DFT results

calcium silver oxide (CaAgO<sub>2</sub>) [P4/mmm, #123]; HSE06; average volume per atom: 13.5 Å³ per atom
Ga<sub>2</sub>AlP<sub>2</sub>As [Imm2, #44]; GGA-PBEsol (remark: doubtful); electron effective mass: 0.36 m0